First-principles data

compound, symmetry, system, method, remark, effective mass of electrons [m_e]
ZrO2, P42/nmc, at 5 GPa, GGA-PBEsol, -, 0.73
Ga3PAs2, Cm, -2.4% [001] uniaxial strain, GGA-PBE, -, 0.05
PbZrBa2O6, P4/mmm, -, DFT-LDA, -, 0.20
Se3Cl2, P21/c, -2.4% uniaxial strain along [100], PBE+D3(BJ), doubtful, 0.86
Cu4SiCO6, C2, -, GGA-PBE, -, 0.96
HT-clinoenstatite magnesium metasilicate, -, +1% [010] uniaxial strain, GGA-PBEsol, -, 0.43
Be4CdSSe4, Imm2, -, GGA-PBEsol, doubtful, 0.40
Ti2Si3C5, P3m1, "under uniaxial strain of +2.4% in the [1-100] direction, other dimensions fixed", GGA-PBE, -, 0.83
NbTaO5, P2/m, at 20 GPa, GGA-PBEsol, -, 0.96
TiAl2SrO6, R32, -, GGA-PBEsol, -, 1.39
GeTi2O6, C222, -, GGA-PBEsol, doubtful, 1.56
HgCdMgSe3, P3m1, -, GGA-PBEsol, doubtful: the gap is so narrow that the bands may be inverted, 0.03
Be3HgS2Se2, Pmm2, -, DFT-LDA, -, 0.24
bismuth(III) telluride, -, two-dimensional crystal, PBE+D3(BJ), -, 0.09
Hf2SrCaO6, Pmm2, -, GGA-PBEsol, -, 0.63
Ti3HfO8, P2/m, "(100) biaxial strain, ε = -1.5%", GFN1-xTB (tight binding), doubtful, 1.41
cotunnite-type SrH2, Pnma, -1.2% biaxial strain in the (001) plane, TPSS, -, 0.60
ZrHf2O6, P-3m1, -, GGA-PBEsol, -, 0.94
sodium hexafluoroantimonate(V), Fm-3m, +1.6% [110] uniaxial strain, GGA-PBE, -, 0.91
ZrGe3Si2N8, C2, "+3% biaxial strain in the (001) plane, other dimensions held", GGA-PBEsol, -, 0.29
ZrHfSr2O6, Pmna, -, GGA-PBEsol, -, 0.62
CdZn2Mg3S3Se3, P31m, "under uniaxial strain of +2.4% in the [0001] direction, other dimensions fixed", GGA-PBEsol, -, 0.15
GaInN2, Cm, -1.5% [001] uniaxial strain, GGA-PBEsol, -, 0.08
Sn2GaInO6, R3, -, GGA-PBE, -, 1.17